Computed values

[PBEsol+DMFT] tetragonal MnNiP (P4/nmm): largest lasting moment of a d shell in the paramagnet = 3.101 μB, largest instantaneous moment of a d shell = 3.362 μB
[PBEsol+DMFT] D019 WCo3 (P63/mmc), Zn substituting for W, 16.7% Zn: largest lasting moment of a d shell in the paramagnet = 0.263 μB, largest instantaneous moment of a d shell = 1.459 μB